## scheelite ScVO4, wavelength: 589
HSE06 with independent particles results
linear absorption coefficient at a wavelength of 589 nm from HSE06 hybrid-functional bands: 0 per μm
ε∞ (HSE06-IPA): 5.08
Abbe number from the HSE06 band structure: 21.6